thortveitite-type In2Ge2O7 (space group C2/m), Ga substituting for Ge, 1 in 6
functional: DFT-PBE
net magnetic moment of the simulation cell (spin only): 1 Bohr magnetons
largest atomic spin magnetic moment: 0.286 Bohr magnetons

AlLiO$_2$ (space group P3m1, No. 156), substitutional Co impurity at the Al site (CoAl), 1 in 9
functional: DFT-PBEsol
net magnetic moment of the simulation cell (spin only): 3.999 Bohr magnetons
largest atomic spin magnetic moment: 2.662 Bohr magnetons

W4Se5S3 (space group Cm), Bi substituting for S (site 1 of 3), 1 in 6
functional: DFT (LDA)
remark: doubtful: the moment doesn't fit the electron count, so bands are partly filled on this k-mesh
net magnetic moment of the simulation cell (spin only): 0.735 Bohr magnetons
largest atomic spin magnetic moment: 0.104 Bohr magnetons

Zn$_5$MgO$_6$ (space group P3m1, No. 156), neutral Zn vacancy (VZn) (site 3 of 5), 36-atom cell
functional: revPBE
remark: doubtful: the moment doesn't fit the electron count, so bands are partly filled on this k-mesh
net magnetic moment of the simulation cell (spin only): 1.767 Bohr magnetons
largest atomic spin magnetic moment: 0.306 Bohr magnetons

Al$_2$CO (space group P$\bar{6}$m2, No. 187), substitutional Sn impurity at the Al site (SnAl) (next to 3 C and 2 O), 1 in 16
functional: DFT-PBE
remark: doubtful
net magnetic moment of the simulation cell (spin only): 0.259 Bohr magnetons
largest atomic spin magnetic moment: 0.010 Bohr magnetons

BiSbTe3, neutral Bi vacancy in a sheet, 20-atom cell
functional: DFT-PBE
remark: doubtful: the moment doesn't fit the electron count, so bands are partly filled on this k-mesh
net magnetic moment of the simulation cell (spin only): 0.772 Bohr magnetons
largest atomic spin magnetic moment: 0.055 Bohr magnetons

Hf$_3$Si$_3$N$_8$ (space group R3, No. 146), neutral Si vacancy (VSi), 28-atom cell
functional: DFT-PBEsol
net magnetic moment of the simulation cell (spin only): 2 Bohr magnetons
largest atomic spin magnetic moment: 0.390 Bohr magnetons

FeCl$_3$, substitutional Zr impurity at the Fe site (ZrFe) in a sheet, 1 in 8
functional: DFT-PBE
remark: doubtful: the moment doesn't fit the electron count, so bands are partly filled on this k-mesh
net magnetic moment of the simulation cell (spin only): 5.043 Bohr magnetons
largest atomic spin magnetic moment: 3.778 Bohr magnetons

ordered W$_{0.25}$Mo$_{0.75}$SeTe (space group P3m1, No. 156), substitutional Bi impurity at the Te site (BiTe) (site 1 of 4), 1 in 12
functional: optB88-vdW
remark: doubtful
net magnetic moment of the simulation cell (spin only): 0.000 Bohr magnetons
largest atomic spin magnetic moment: 0.000 Bohr magnetons

TiGeO$_4$ (space group Pnc2, No. 30), substitutional Bi impurity at the Ti site (BiTi), 1 in 4
functional: DFT-r2SCAN
remark: doubtful: the moment doesn't fit the electron count, so bands are partly filled on this k-mesh
net magnetic moment of the simulation cell (spin only): 0.719 Bohr magnetons
largest atomic spin magnetic moment: 0.131 Bohr magnetons

r-BN, neutral B vacancy (VB), 32-atom cell
functional: rev-vdW-DF2
remark: doubtful
net magnetic moment of the simulation cell (spin only): 3 Bohr magnetons

GeSiN$_2$O (space group P2$_1$, No. 4), neutral Si vacancy (VSi), 30-atom cell
functional: DFT (LDA)
net magnetic moment of the simulation cell (spin only): 4 Bohr magnetons
largest atomic spin magnetic moment: 0.840 Bohr magnetons

MgZnSn2O6 (space group R3), neutral Sn vacancy (site 1 of 2), 40-atom cell
functional: DFT (LDA)
net magnetic moment of the simulation cell (spin only): 4 Bohr magnetons
largest atomic spin magnetic moment: 0.540 Bohr magnetons

Ti$_2$InLiO$_6$ (space group R3, No. 146), substitutional Sn impurity at the In site (SnIn), 1 in 4
functional: DFT-PBEsol
net magnetic moment of the simulation cell (spin only): 0.930 Bohr magnetons
largest atomic spin magnetic moment: 0.181 Bohr magnetons

InF$_3$ (space group R$\bar{3}$c, No. 167), substitutional Sn impurity at the In site (SnIn), 12.5% Sn
functional: DFT-r2SCAN
remark: doubtful
net magnetic moment of the simulation cell (spin only): 0.481 Bohr magnetons
largest atomic spin magnetic moment: 0.072 Bohr magnetons

MgCd2ZnO4 (space group Amm2), neutral Mg vacancy, 32-atom cell
functional: DFT-PBEsol
remark: doubtful: the moment doesn't fit the electron count, so bands are partly filled on this k-mesh
net magnetic moment of the simulation cell (spin only): 1.843 Bohr magnetons
largest atomic spin magnetic moment: 0.357 Bohr magnetons

GaLiSe$_2$ (space group R3m, No. 160), neutral Li vacancy (VLi), 28-atom cell
functional: DFT-PBE
net magnetic moment of the simulation cell (spin only): 0.973 Bohr magnetons
largest atomic spin magnetic moment: 0.110 Bohr magnetons

Bi4SSe5, Sn substituting for Bi (site 2 of 4) in a sheet, 1 in 8
functional: DFT-PBE
remark: doubtful: the moment doesn't fit the electron count, so bands are partly filled on this k-mesh
net magnetic moment of the simulation cell (spin only): 0.778 Bohr magnetons
largest atomic spin magnetic moment: 0.165 Bohr magnetons

MoSeTe (space group P$\bar{6}$m2, No. 187), substitutional N impurity at the Se site (NSe), 1 in 8
functional: optB88-vdW
remark: doubtful: the moment doesn't fit the electron count, so bands are partly filled on this k-mesh
net magnetic moment of the simulation cell (spin only): 0.708 Bohr magnetons
largest atomic spin magnetic moment: 0.146 Bohr magnetons

H$_2$Cd$_2$O$_2$BrCl (space group P3m1, No. 156), substitutional S impurity at the Br site (SBr), 25% S
functional: PBE+D3(BJ)
remark: doubtful
net magnetic moment of the simulation cell (spin only): 1 Bohr magnetons
largest atomic spin magnetic moment: 0.387 Bohr magnetons

AlGa$_5$P$_6$ (space group P3m1, No. 156), substitutional Zn impurity at the Al site (ZnAl), 1 in 4
functional: DFT-r2SCAN
remark: doubtful
net magnetic moment of the simulation cell (spin only): 0.333 Bohr magnetons
largest atomic spin magnetic moment: 0.030 Bohr magnetons

ordered Al$_{0.75}$In$_{0.25}$P$_{0.25}$As$_{0.75}$ (space group Pm, No. 6), neutral P self-interstitial (P$_{\mathrm{i}}$), 32-atom cell
functional: DFT-PBEsol
remark: doubtful
net magnetic moment of the simulation cell (spin only): 0.266 Bohr magnetons
largest atomic spin magnetic moment: 0.034 Bohr magnetons

ordered Mg$_{0.75}$Zn$_{0.25}$O (space group Cmmm, No. 65), substitutional Ag impurity at the Zn site (AgZn), 1 in 4
functional: DFT-PBEsol
net magnetic moment of the simulation cell (spin only): 0.998 Bohr magnetons
largest atomic spin magnetic moment: 0.412 Bohr magnetons

Ta2NbN3 (space group R32), neutral Ta vacancy, 24-atom cell
functional: DFT-PBE
remark: doubtful: the moment doesn't fit the electron count, so bands are partly filled on this k-mesh
net magnetic moment of the simulation cell (spin only): 1.143 Bohr magnetons
largest atomic spin magnetic moment: 0.214 Bohr magnetons

ordered GaP$_{0.5}$As$_{0.5}$ (space group R3m, No. 160), neutral As self-interstitial (As$_{\mathrm{i}}$), 32-atom cell
functional: PBEsol+D3(BJ)
remark: doubtful
net magnetic moment of the simulation cell (spin only): 0.109 Bohr magnetons
largest atomic spin magnetic moment: 0.048 Bohr magnetons

ordered W$_{0.5}$Mo$_{0.5}$Se$_{1.5}$Te$_{0.5}$ (space group P3m1, No. 156), substitutional Nb impurity at the W site (NbW), 1 in 4
functional: r²SCAN+rVV10
remark: doubtful: the moment doesn't fit the electron count, so bands are partly filled on this k-mesh
net magnetic moment of the simulation cell (spin only): 0.625 Bohr magnetons
largest atomic spin magnetic moment: 0.116 Bohr magnetons

CrLi$_3$O$_4$ (space group Pmn2$_1$, No. 31), neutral Li vacancy (VLi) (site 2 of 2), 32-atom cell
functional: DFT-r2SCAN
net magnetic moment of the simulation cell (spin only): 3 Bohr magnetons
largest atomic spin magnetic moment: 0.794 Bohr magnetons

ordered Mg$_{0.2}$Cd$_{0.8}$S$_{0.2}$Te$_{0.8}$ (space group Cm, No. 8), neutral Cd vacancy (VCd) (site 4 of 4), 30-atom cell
functional: DFT-PBE
remark: doubtful
net magnetic moment of the simulation cell (spin only): 0.341 Bohr magnetons
largest atomic spin magnetic moment: 0.060 Bohr magnetons

SnGe$_2$N$_4$ (space group R3m, No. 160), substitutional Ga impurity at the Ge site (GaGe) (4-fold site), 1 in 8
functional: DFT-PBE
net magnetic moment of the simulation cell (spin only): 0.999 Bohr magnetons
largest atomic spin magnetic moment: 0.122 Bohr magnetons

CrSiTe3 (space group R-3), Sb substituting for Cr, 1 in 6
functional: rev-vdW-DF2
net magnetic moment of the simulation cell (spin only): 15 Bohr magnetons
largest atomic spin magnetic moment: 3.044 Bohr magnetons

ordered Sn$_{0.25}$Ge$_{0.125}$Si$_{0.625}$ (space group R3m, No. 160), substitutional P impurity at the Si site (PSi) (site 5 of 5), 1 in 20
functional: DFT (LDA)
remark: doubtful
net magnetic moment of the simulation cell (spin only): 0.000 Bohr magnetons
largest atomic spin magnetic moment: 0.000 Bohr magnetons

ordered AgIn$_{0.5}$Ga$_{0.5}$Se$_2$ (space group C2, No. 5), neutral Se antisite on the In site (SeIn), under +2.4% of biaxial strain in the (110) plane, 32-atom cell
functional: DFT-PBEsol
net magnetic moment of the simulation cell (spin only): 0.999 Bohr magnetons
largest atomic spin magnetic moment: 0.171 Bohr magnetons